Formula	Symmetry	System	Theory	Remark	Result	experimental value
Pt5Ag6(100)	C2/m, monoclinic	d_slab = 9.1 Å	HSE12	doubtful: it includes the strain energy of another functional's geometry	surface energy 1.50 J/m²	-
Nb	Cccm, orthorhombic	-	DFT (r2SCAN)	-	lattice constant a 2.903 Å; lattice constant b 5.242 Å; lattice constant c 14.57 Å; density 8.349 g/cm³; mean distance to the nearest neighbour 2.832 Å; shortest distance between two atoms 2.832 Å	Nb (cubic, Im-3m): density = 8.57 g/cm³ (298 K)
Zn2SnSe4	I-4	Pb substituting for Sn, 1 in 5	hybrid DFT (HSE06)	-	calculated widest gap near the Fermi level 1.400 eV; calculated gap between filled and empty levels 1.400 eV	-
Cd2ZnSeTe2	P3m1, trigonal	Sb_Te center (site 3 of 4), sublattice concentration 1/16	hybrid DFT (HSE06)	doubtful: it includes the strain energy of another functional's geometry	substitution energy 1.76 eV	-
CaMg2InO	P4/mmm, tetragonal	-	DFT (r2SCAN)	-	formation energy -1.22 eV per atom	-
Cu2SiSe3(010)	Imm2, orthorhombic	d_slab = 11.5 Å	hybrid DFT (HSE06)	-	electron affinity 4.33 eV	-
Mg4RhGa	I4/mcm	neutral Rh vacancy, 24-atom cell	DFT (PBEsol)	-	density of states within about 0.4 eV of the Fermi level 0.400 states/eV per atom	-
Sc2Zn3Si	Fmmm, orthorhombic	Vac_Sc^{0} center (next to 2 Sc, 2 Si and 10 Zn), 36-site supercell	SG4	-	density of states within about 0.4 eV of the Fermi level 0.533 states/eV per atom	-
Hf2Ir	I4/mmm	-	DFT (LDA)	-	density of states within about 0.2 eV of the Fermi level 0.626 states/eV per atom; mean Fermi velocity 3.994 10⁵ m/s	-
Ru3Cu8	C2/m, monoclinic	Ag_Ru center (next to 11 Cu and 1 Ru), sublattice concentration 1/9	DFT (r2SCAN)	-	lattice constant a 8.132 Å; lattice constant b 3.702 Å; lattice constant c 9.369 Å; mean distance from the doped site to its 12 nearest neighbours 2.629 Å; change in volume per atom 0.739 %	-
NiPSe3	C2/m, monoclinic	2D slab, 1L	hybrid DFT (HSE06)	not the ground state	electron affinity 4.03 eV	-
Cr2TiTa2C5	R3m	V substituting for Ti, 1 in 4	DFT (PBEsol)	not the ground state; doubtful: two programs disagree under PBEsol	net spin moment of the cell 7.468 μB	-
HfTeSe4	C2/m, monoclinic	-	HSE06+D3	doubtful	electron effective mass 0.16 electron masses	-
Sr2MgAu4In3	C222, orthorhombic	Pt_Au center (site 1 of 3), sublattice concentration 1/12	DFT (r2SCAN)	-	lattice constant a 6.622 Å; lattice constant b 6.601 Å; lattice constant c 11.28 Å; mean distance from the doped site to its 4 nearest neighbours 2.678 Å; change in volume per atom -0.676 %	-
B2 NiAl	Pm-3m	Pd substituting for Al, 1 in 16	optB86b-vdW	-	density of states within about 0.4 eV of the Fermi level 0.448 states/eV per atom	-
TaRhNiZn	I-4m2	(100) surface, 7.7 Å film	hybrid DFT (HSE06)	-	density of states within about 0.2 eV of the Fermi level 0.435 states/eV per atom	-
InGa7P6Sb2	Pm	Te substituting for Sb (next to 3 Ga and 1 In), 1 in 4	DFT (PBEsol)	doubtful	substitution energy 0.19 eV	-
La5Ru3Ga2	I2_13, cubic	Zn_Ga center, sublattice concentration 1/8	DFT (PBEsol)	doubtful: the moment doesn't fit the electron count, so bands are partly filled on this k-mesh	net spin moment of the cell 0.783 μB; largest spin moment on one atom 0.016 μB	-
RaMnSbF	P4/nmm	(100) surface, 4.5 Å film	DFT (r2SCAN)	not the ground state	work function 3.20 eV	-
La9ScSn2	P4/mmm, tetragonal	La_i^{0} center, 24-atom cell, chemical potentials of the pure elements	hybrid DFT (HSE06)	doubtful: it includes the strain energy of another functional's geometry	formation energy 2.23 eV	-
WMo2S6	Cm, monoclinic	2D slab, 1L	rVV10	-	cleavage energy 0.45 J/m²	-
chalcopyrite-type ZnSnSb2	-	Cd_Zn center, sublattice concentration 1/8	MS0	doubtful: it includes the strain energy of another functional's geometry	substitution energy 0.10 eV	-
ScHfCoZn	P4mm	(110) surface, 4.5 Å film	hybrid DFT (HSE06)	-	magnetic moment 0.01 μB per atom	-
ScPbIO6	P312, trigonal	Sc_i^{0} center, 27-site supercell	TASK	-	net spin moment of the cell 1 μB; largest spin moment on one atom 0.142 μB	-